Simulation summary

With PBEsol+D3(BJ), we obtain for ordered Sn0.75Ge0.25S2 (P1, no. 1) (remark: doubtful: it relaxed to a cell whose proportions differ from the given one's by over 8%) a mixing energy relative to SnS2 and GeS2 in the Pna21 structure of -1.145 meV/atom.